Calculated properties

VIr$_{3}$/AlSb(110) Schottky contact | r²SCAN with HSE06 band edges (remark: this method failed its lab check) | E$_{c}$ − E$_{F}$ at the interface: 0.98 eV | E$_{F}$ − E$_{v}$ at the interface: 0.59 eV